[DFT (PBE)] BaZrAl4Si2Ge2 (space group No. 10) (remark: doubtful: the k-mesh, or the interpolation on it, may be too coarse): density of electronic states g(E) within roughly 0.4 eV on either side of the Fermi level = 0.379 states/eV per atom
[DFT (PBEsol)] Y2Sc2Si3 (space group No. 187), substitutional P impurity at the Si site (8-fold site), substituted fraction x = 1/12: density of electronic states g(E) within roughly 0.4 eV on either side of the Fermi level = 0.576 states/eV per atom
[DFT-LDA] Ni3Al5 (space group No. 12): density of electronic states g(E) within roughly 0.4 eV on either side of the Fermi level = 0.404 states/eV per atom
[DFT (PBE)] PdAu2Cu5 (space group No. 123), substitutional Li impurity at the Au site (next to 8 Cu and 4 Pd), substituted fraction x = 1/8: density of electronic states g(E) within roughly 0.4 eV on either side of the Fermi level = 0.300 states/eV per atom
[DFT-LDA] Si3CGe2 (space group No. 119), substitutional P impurity at the C site, substituted fraction x = 1/5: density of electronic states g(E) within roughly 0.4 eV on either side of the Fermi level = 0.157 states/eV per atom
[DFT (PBEsol)] ordered PtS0.25Se1.75 (space group No. 6), substitutional Fe impurity at the Pt site (site 3 of 3), substituted fraction x = 1/8: density of electronic states g(E) within roughly 0.4 eV on either side of the Fermi level = 0.365 states/eV per atom
[vdW-DF-cx] Sr3CdFe2O6 (space group No. 12): density of electronic states g(E) within roughly 0.4 eV on either side of the Fermi level = 0.370 states/eV per atom, near-EF spin polarization = -58.25 %, maximum atom-resolved spin moment = 2.719 μB
[DFT-LDA] khatyrkite (Al2Cu), neutral Al monovacancy, supercell size: 24 atoms: density of electronic states g(E) within roughly 0.4 eV on either side of the Fermi level = 0.383 states/eV per atom